1. HfO2 (Pca21), F on O's site, on the O site with 3 Hf neighbours at a mean 2.10 Å, net spin 0 μB at charge +1 and 1 μB at charge 0: HSE06 + one-dimensional multiphonon theory (remark: one charge is never the lowest (negative U); from an extrapolated curve; near or past the s-wave limit, so it only shows fast capture; such values missed their lab check badly, and real capture can be far faster) direct multiphonon capture cross-section at 300 K (electron capture at charge +1) 1.3e-14 cm², direct multiphonon capture cross-section at 150 K (electron capture at charge +1) 1e-14 cm², direct multiphonon capture cross-section at 450 K (electron capture at charge +1) 1.4e-14 cm², direct multiphonon capture coefficient at 300 K (electron capture at charge +1) 1.1e-07 cm³/s, activation energy of the capture cross-section near 300 K (electron capture at charge +1) 0.01 eV
2. beta-trisilicon tetranitride, point defect Os_Si, μ_tot(q = -2) = 0 μB, μ_tot(q = -3) = 1 μB: r2SCAN + one-dimensional multiphonon theory with HSE06 coupling (remark: one charge is never the lowest (negative U); the spin is unsure; the repulsion is overstated; depends on where the coupling is taken; such values missed their lab check badly, and real capture can be far faster) direct multiphonon capture cross-section at 300 K (electron capture at charge -2) 1.3e-21 cm²
3. indium gallium zinc oxide (P2/m, no. 10), Li_Zn–V_In pair, cations ordered, In site, first shell of 6 O with mean distance 2.19 Å, m_tot = 1 μB at q = -1 and 2 μB at q = -2, metastable (not lowest-energy) state at q = -1: HSE06 + one-dimensional multiphonon theory (remark: may be a broken-symmetry spin state; one charge is never the lowest (negative U); such values missed their lab check badly, and real capture can be far faster) direct multiphonon capture cross-section at 300 K (electron capture at charge -1) 4.1e-21 cm², direct multiphonon capture cross-section at 150 K (electron capture at charge -1) 4.7e-22 cm², direct multiphonon capture cross-section at 450 K (electron capture at charge -1) 1.8e-20 cm², direct multiphonon capture coefficient at 300 K (electron capture at charge -1) 9.5e-14 cm³/s, activation energy of the capture cross-section near 300 K (electron capture at charge -1) 0.09 eV
4. gallium mononitride, Sc_Ga–H_i pair, μ_tot(q = 0) = 1 μB, μ_tot(q = -1) = 0 μB: HISS + one-dimensional multiphonon theory with HSE06 coupling (remark: one charge is never the lowest (negative U); the pair isn't bound at some charges; other routes probably dominate; such values missed their lab check badly, and real capture can be far faster) direct multiphonon capture cross-section at 300 K (hole capture at charge -1) 4.4e-17 cm²